Computed values

Al2O3 on As-terminated GaAs(001), As dangling bond (backed by two Ga) (charge +1; 0.8 Å into the GaAs from the interface; nearest its centre are As at 0.0 Å, Ga at 2.5 Å and As at 2.5 Å) in a stack by PBEsol on HSE06 geometries (remark: atoms' shifts narrowly missed their lab check; one small model of the interface) -> As 3d ΔBE due to the defect (initial state, single atom, r = 0.0 Å from the defect centre) 0.51 eV, Ga 2p ΔBE due to the defect (initial state, single atom, r = 2.5 Å from the defect centre) 0.24 eV, As 3d ΔBE due to the defect (initial state, single atom, r = 2.5 Å from the defect centre) 1.31 eV, Ga 2p ΔBE due to the defect (initial state, single atom, r = 2.6 Å from the defect centre) 0.24 eV, Al 2p ΔBE due to the defect (initial state, single atom, r = 2.9 Å from the defect centre) 0.17 eV, O 1s ΔBE due to the defect (initial state, single atom, r = 3.3 Å from the defect centre) 0.23 eV